Simulation summary

1. the reaction CHC(C)CH* → CHCC* + CH* on Mo(111): rev-vdW-DF2 (remark: this method missed its lab check; the barrier may be too low, as DFT didn't follow the whole path) activation barrier from the adsorbed reactant 0.77 eV
2. the reaction CH3* → CH2* + H* on Ru(0001): rev-vdW-DF2 (remark: this method missed its lab check) activation barrier from the adsorbed reactant 0.44 eV
3. reaction Al(C2H5)2(EtCp)* → Al(C2H5)(EtCp)* + C2H5* on Al-terminated RuAl(100): r²SCAN+rVV10//rev-vdW-DF2 (remark: the same calculation in rev-vdW-DF2 missed its lab check) activation barrier from the adsorbed reactant 0.86 eV, energy of the transition state relative to the gas-phase reactant -0.86 eV
4. the reaction CCCHCCC* → CCHCC* + C2* on Al/Ir-terminated IrAl(110): RPBE//rev-vdW-DF2 activation barrier from the adsorbed reactant 1.60 eV
5. cyclo[CH(SiI3)CHCHCHCH]_ads → Cp_ads + SiI3_ads on IrSi(011) (Si termination, b < a < c): optB88-vdW//rev-vdW-DF2 (remark: the same calculation in rev-vdW-DF2 missed its lab check) activation barrier from the adsorbed reactant 0.89 eV, energy of the transition state relative to the gas-phase reactant -1.00 eV
6. reaction IrO(MeCp)* → Ir(MeCp)* + O* on Ir(111): r²SCAN+rVV10//rev-vdW-DF2 (remark: the same calculation in rev-vdW-DF2 missed its lab check) activation barrier from the adsorbed reactant 0.54 eV
7. Si2H6* → 2 SiH3* on Cl-precovered Rh(111) (4.0 Cl/nm²), 1.01 nm² cell: r²SCAN+rVV10//rev-vdW-DF2 (remark: the same calculation in rev-vdW-DF2 missed its lab check on clean surfaces' barriers; it may split as it lands; the path may rise further; only an estimate, as no saddle converged; the slab's lower magnetic state isn't used; further bonds break past the saddle) activation barrier from the adsorbed reactant 0.02 eV
8. splitting of adsorbed MoF6 into adsorbed MoF5 and one fluorine adatom on the silicon-terminated (10-11) plane of hexagonal MoSi2: r²SCAN+rVV10//rev-vdW-DF2 (remark: the same calculation in rev-vdW-DF2 missed its lab check; the surface itself rearranges) activation barrier from the adsorbed reactant 0.73 eV, energy of the transition state relative to the gas-phase reactant -1.94 eV
9. CHCCHO(a) → CHCCH(a) + O(a) on the Cu(111) facet: optB88-vdW//rev-vdW-DF2 (remark: the same calculation in rev-vdW-DF2 missed its lab check) activation barrier from the adsorbed reactant 1.70 eV, energy of the transition state relative to the gas-phase reactant 0.03 eV
10. reaction SiCl2OC(CH3)(CHC(CH3)(O))* → SiClOC(CH3)(CHC(CH3)(O))* + Cl* on Ni/Si-terminated NiSi(010) (axes b < a < c): r²SCAN+rVV10//rev-vdW-DF2 (remark: the same calculation in rev-vdW-DF2 missed its lab check; the top lies below the separated reactants or products) activation barrier from the adsorbed reactant -0.01 eV
11. the reaction Ru(Me-amd)(CO)* → Ru(CO)* + Me-amd* on Ru/Si-terminated CsCl-type RuSi(110), Me-amd: N,N'-dimethylacetamidinate: rev-vdW-DF2 (remark: this method missed its lab check) activation barrier from the adsorbed reactant 0.83 eV